Simulation summary

Task: estimate the ωB97X-D3(BJ) result for gaseous Ge(O)H2 (name: dihydridooxogermanium).
Answer: d(Ge–O) 1.630 Å, central atom–ligand distance d(Ge–H) 1.536 Å, H–Ge–H angle 113 degrees and H-Ge-O bond angle 123 degrees

Q: What does B3LYP-D4/C-PCM give for the second intermediate in the aqueous cleavage of the Si-C bond of SiF3-CH2SiH3 (a cluster model of SiC or SiCO) by HF2⁻ (3 further explicit waters, etchant at 1 mol/L, associative path; at this point: adduct)?
A: The Si–C distance to the leaving group is 1.924 Å.

Task: estimate the DFT-LDA result for anatase-structured TiO2 ((001) film clamped to the lattice of SrRuO3, space group P41212, the ideal anatase cell's axes a ≤ b) (remark: not checked against measurements).
Answer: a 3.864 Å, lattice parameter b 3.864 Å, c 9.049 Å and cell volume per formula unit 33.78 Å^3

Q: What does transition-state theory on ωB97M-V//r2SCAN+rVV10 give for the reaction N-H* + HfCl4 → N-HfCl3* + HCl at a full inhibitor layer of butyltrihydroxysilane (bound by Si(nBu)(OH)3 + NH2* → SiC4H11O3* + NH3; 3.4 per nm²), less one molecule per cell, on amorphous Si3N4 with 4.3 NH2 and 4.3 NH per nm² (1.16 nm² cell, gas at 10 Pa) (remark: not checked against measurements; an unconfirmed saddle; its edge-sharing tetrahedra may be unusually reactive; one patch of a glass that a learned potential made; the reference layer relaxed to a lower form; the separated products may be too high; the slab has a lower form; with estimated vibrations)?
A: The log10 of net reaction events per site per second at 150 °C, disregarding competing reactions is -11.2, the log10 of net reaction events per site per second at 250 °C, disregarding competing reactions is -5.9 and the log10 of net reaction events per site per second at 350 °C, disregarding competing reactions is -2.4.

Q: What does rev-vdW-DF2 give for the surface reaction CH2CH(ads) + O(ads) → CH2C(ads) + OH(ads) on Mo(110) (remark: this method missed its lab check)?
A: The transition-state energy relative to the separately adsorbed reactants is 1.49 eV.

Task: estimate the r2SCAN+rVV10 result for HfCl4 adsorbed on a full inhibitor layer of (3-aminopropyl)triethoxysilane (bound by APTES + H* → SiC7H18NO2* + C2H6O; 1.4 per nm²) on amorphous SiO2 film surface with an areal OH density of 4.1/nm² (lateral cell area: 1.45 nm²) (remark: not checked against measurements; one patch of a glass that a learned potential made; the slab has a lower form).
Answer: adsorption energy of the intact molecule, negative when bound -0.88 eV

Q: What does harmonic transition-state theory on RPBE//rev-vdW-DF2 give for the surface reaction RuHF4(ads) + H(ads) → RuF4(ads) + H2(ads) on Ru(0001) (remark: a much lower path may exist; DFT didn't follow the whole path)?
A: The common logarithm of the rate constant of the forward reaction in s⁻¹ per site, at 200 °C and unit coverages is -0.4, the common logarithm of the rate constant of the forward reaction in s⁻¹ per site, at 300 °C and unit coverages is 2.0, the common logarithm of the rate constant of the forward reaction in s⁻¹ per site, at 400 °C and unit coverages is 3.7 and the base-10 logarithm of the per-site reverse rate constant in s⁻¹ at 300 °C and unit coverages is 4.8.

Q: What does r²SCAN give for lithium substituting for hafnium (LiHf) in monoclinic hafnium oxide [#14] (net spin moment: 2 μB for charge +1, 1 μB for charge 0) (remark: the same atoms are lower as another defect; one charge would lose its carrier to a band; the host also self-traps holes; from an extrapolated curve; such barriers missed their lab check, and real ones can be far lower)?
A: The Eb,p (classical, CC diagram, q = 0 before capture) is 0.24 eV and the hole capture barrier from Marcus theory (initial charge state 0) is 0.26 eV.